Simulation summary

formula & symmetry & system & theory & remark & interatomic distance between Hf and the closest of the boron atoms neighboring it or its unrelaxed position [Å] & interatomic distance from Hf to its 2nd nearest B among the neighbours of Hf and of its original site [Å] & hafnium–boron separation (3rd closest B atom neighbouring Hf or its initial position) [Å] & d(Hf–As) for the 2 closest As neighboring Hf or its starting site [Å] & hafnium–arsenic separation (3rd closest As atom neighbouring Hf or its initial position) [Å] & 4th shortest Hf···As contact distance among As atoms adjacent to Hf or to its initial position [Å] \\
\hline
cubic BAs & F-43m, no. 216 & substitutional Hf on the B site, charge -1, Hf relaxed off the site, like an interstitial beside a vacancy & DFT-HSE06 & rough, as its electronic state depends on the k-points & 2.16 & 2.29 & 2.31 & 2.47 & 2.49 & 2.60 \\